Calculated properties

HgSb2 in P-3m1
functional: r2SCAN+rVV10
shear modulus G: 17 GPa
Young's modulus (Y): 43 GPa

Ag2W5S12 in P2, (012) surface plane
functional: r2SCAN+rVV10
remark: may be polar
surface formation energy: 0.76 J m-2

K2PdS in Cmcm
functional: r2SCANh
calculated band gap: 1.27 eV

Ac2Se3 in Pnma
functional: r2SCAN
ρ_calc: 7.33 g/cc
energy above the convex hull of competing phases: -107 meV atom⁻¹
cohesion energy: 5.31 eV/atom

Y5Tl2B8 in R-3m
functional: r2SCAN+rVV10
calculated band gap: 0.00 eV

LiMgAs in F-43m, H_i
functional: r2SCAN, against HSE06's band edges
E_C − E_D: 0.81 eV
acceptor CTL w.r.t. VBM: 1.13 eV
depth of the deepest CTL from the closest band edge: 0.81 eV
E_f(H_i⁺, E_F = E_VBM): 0.95 eV

scheelite-type silver pertechnetate in I41/a, (112) surface plane
functional: the study of adsorption in HSE06 (starting from r2SCAN's structures)
OH adsorption energy (HSE06): 2.33 eV

LiBi4S7 in P1, (22-1) surface plane
functional: r2SCAN+rVV10
surface formation energy: 0.40 J m-2

Ti2ON in I41/amd
functional: r2SCAN
bulk modulus B: 242 GPa

TiTaC in P-1
functional: PBEsol
atomic volume: 13.2 Å³/atom

RhSb in Pnma
functional: r2SCAN
ρ_calc: 9.99 g/cc
energy above the convex hull of competing phases: -53 meV atom⁻¹
cohesion energy: 4.49 eV/atom
N(E_F): 0.37 per eV per atom
measured: density = 10.27 g/cm³ (X-ray density)

ordered Hf0.5Ti0.5N in P4/mmm, (110) surface plane
functional: RPA, on RPBE's structures
E_ads^RPA(CO): -0.48 eV

Ca2NiOs3 in P63/mmc
functional: r2SCAN
magnetization M: 0.00 Bohr magnetons per atom

Pb9Nb5Se19 in Amm2, non-spin-polarized
functional: r2SCAN+rVV10
calculated band gap: 0.00 eV

CeTh3O8 in R-3m
functional: r2SCAN
ρ_calc: 9.30 g/cc
energy above the convex hull of competing phases: 4 meV atom⁻¹
cohesion energy: 7.78 eV/atom

SiP2O7NH3 in P3, (11-20) surface plane
functional: r2SCAN+rVV10
surface formation energy: 0.99 J m-2

Sr2La3In2TaO12 in P-1, (112) surface plane
functional: r2SCAN
surface formation energy: 1.05 J m-2

NaCa2NTe in Imma
functional: HSE06+D3
calculated min. direct gap: 1.29 eV
bandgap calculated with spin–orbit coupling (SOC): 1.25 eV
ρ_calc: 3.84 g/cc
energy above the convex hull of competing phases: 23 meV atom⁻¹

Ge4As2Te in R-3m
functional: r2SCAN+D4
atomic volume: 21.5 Å³/atom

CrPdP in P-62m
functional: PBEsol
magnetization M: 1.00 Bohr magnetons per atom

BaRu2Si2 in Fddd, (101) surface
functional: r2SCAN
work function: 3.63 eV

BeZnSi2As4 in P2221, V_Zn (q = 0), in the zinc-rich limit
functional: r2SCAN
E_form: 2.52 eV

RbGaH3 in P21/c, start: r²SCAN
functional: G0W0@r2SCAN
minimum direct gap from r²SCAN-based G₀W₀: 5.96 eV
difference between the direct and fundamental band gaps (G0W0 from r2SCAN): 0.00 eV

Mg5Rh6As6 in Im-3m, (111) surface
functional: RPBE
DFT (RPBE) adsorption energy for H*: -0.38 eV
ΔE_CH3* (RPBE): 0.38 eV
ΔE_H* − ΔE_CH3* from RPBE: -0.76 eV